Simulation summary

Sc4InAl2N7 [R3m] was studied in r2SCAN, where its hole mass (harmonic mean over directions) equals 0.655 m_e.
Within RPA@r2SCAN, Ta2NbRu [Fm-3m] is found to have a formation energy of -0.28 eV per atom.